Simulation summary

Within perturbation theory (r2SCAN), trigonal MgCdSeS (space group P3m1) is found to have an electronic contribution to the dielectric constant as entered in AMSET of 4.9.

Sr₂ZnGe₂O₇ melilite was studied in perturbation theory (r2SCAN), where its electronic contribution to the dielectric constant as entered in AMSET equals 3.1.

defect chalcopyrite HgIn₂Te₄ was studied in perturbation theory (r2SCAN), where its electronic contribution to the dielectric constant as entered in AMSET equals 9.7.

orthorhombic AgInTeSe (space group I2₁2₁2₁) (temperature: 300, bands: hse06, carriers: electrons, doping: 19) was studied in perturbation theory (r2SCAN), where its electronic contribution to the dielectric constant as entered in AMSET equals 9.1.

Within perturbation theory (r2SCAN), Cu2Ga2SeS3 (space group C2) is found to have an electronic contribution to the dielectric constant as entered in AMSET of 7.9.

CuInTe2 (space group I-42d) was studied in perturbation theory (r2SCAN), where its electronic contribution to the dielectric constant as entered in AMSET equals 11.8.

Within perturbation theory (r2SCAN), tetragonal MgAs₂ (space group I4₁22) is found to have an electronic contribution to the dielectric constant as entered in AMSET of 9.3.

Within perturbation theory (r2SCAN), hexagonal actinium mononitride (space group P6₃mc) is found to have an electronic contribution to the dielectric constant as entered in AMSET of 6.3.

orthorhombic BaY₂Te₄ (space group Pnma) was studied in perturbation theory (r2SCAN), where its electronic contribution to the dielectric constant as entered in AMSET equals 7.5.

Within perturbation theory (r2SCAN), rhombohedral MgCdTeS (space group R3m) is found to have an electronic contribution to the dielectric constant as entered in AMSET of 5.5.

wurtz-stannite Cu₂MgSiSe₄ was studied in perturbation theory (r2SCAN), where its electronic contribution to the dielectric constant as entered in AMSET equals 7.1.

tetragonal HgBeSe₂ (space group I4̄2d) was studied in perturbation theory (r2SCAN), where its electronic contribution to the dielectric constant as entered in AMSET equals 7.9.

Within perturbation theory (r2SCAN), sulvanite Cu3NbTe4 (space group P-43m) is found to have an electronic contribution to the dielectric constant as entered in AMSET of 9.0.

Within perturbation theory (r2SCAN), tetragonal MgCdZn₂Te₄ (space group I4̄) (temperature: 900, bands: hse06, carriers: electrons, doping: 19) is found to have an electronic contribution to the dielectric constant as entered in AMSET of 6.9.

Zn2GeSiN4 (space group P21) was studied in perturbation theory (r2SCAN), where its electronic contribution to the dielectric constant as entered in AMSET equals 5.1.

Within perturbation theory (r2SCAN), tetragonal ordered Mg₀.₅Cd₀.₅Te (space group P4̄m2) is found to have an electronic contribution to the dielectric constant as entered in AMSET of 6.0.

tetragonal MgCdSi₂P₄ (space group I4̄) was studied in perturbation theory (r2SCAN), where its electronic contribution to the dielectric constant as entered in AMSET equals 8.6.

tetragonal In₂TeSe₄ (space group I4/m) was studied in perturbation theory (r2SCAN), where its electronic contribution to the dielectric constant as entered in AMSET equals 9.1.

Within perturbation theory (r2SCAN), cubic ordered Mg₀.₇₅Cd₀.₂₅Te (space group P4̄3m) is found to have an electronic contribution to the dielectric constant as entered in AMSET of 5.5.

Bi2TeS2 (space group R3m) was studied in perturbation theory (r2SCAN), where its electronic contribution to the dielectric constant as entered in AMSET equals 15.0.

Zn4Se3S (space group I-42m) (temperature: 600, bands: hse06, carriers: holes, doping: 19) was studied in perturbation theory (r2SCAN), where its electronic contribution to the dielectric constant as entered in AMSET equals 6.1.

Within perturbation theory (r2SCAN), tetragonal Bi₂OSe₂ (space group P4/nmm) is found to have an electronic contribution to the dielectric constant as entered in AMSET of 16.7.

Within perturbation theory (r2SCAN), monoclinic Tl₂ThTe₃ (space group C2/m) is found to have an electronic contribution to the dielectric constant as entered in AMSET of 9.4.

Within perturbation theory (r2SCAN), rhombohedral Rb₃Ag₃P₂ (space group R3̄m) is found to have an electronic contribution to the dielectric constant as entered in AMSET of 6.4.

scheelite SrWO4 (space group I41/a) was studied in perturbation theory (r2SCAN+U), where its electronic contribution to the dielectric constant as entered in AMSET equals 3.3.

triclinic TeSe (space group P1) was studied in perturbation theory (r2SCAN), where its electronic contribution to the dielectric constant as entered in AMSET equals 18.4.

tetragonal Mg₂HgCdSe₄ (space group I4̄2m) was studied in perturbation theory (r2SCAN), where its electronic contribution to the dielectric constant as entered in AMSET equals 5.8.

monoclinic CuTaO₃ (space group C2/m) (temperature: 300, bands: hse06, carriers: electrons, doping: 19) was studied in perturbation theory (r2SCAN+U), where its electronic contribution to the dielectric constant as entered in AMSET equals 4.6.

Within perturbation theory (r2SCAN), monoclinic MgTeO₄ (space group P2/c) (temperature: 900, bands: hse06, carriers: holes, doping: 19) is found to have an electronic contribution to the dielectric constant as entered in AMSET of 3.6.

cubic WFeSi (space group F4̄3m) was studied in perturbation theory (r2SCAN), where its electronic contribution to the dielectric constant as entered in AMSET equals 25.8.

chalcopyrite CuBSe₂ was studied in perturbation theory (r2SCAN), where its electronic contribution to the dielectric constant as entered in AMSET equals 8.8.

monoclinic SnSi₂Te₆ (space group C2/c) was studied in perturbation theory (r2SCAN), where its electronic contribution to the dielectric constant as entered in AMSET equals 10.0.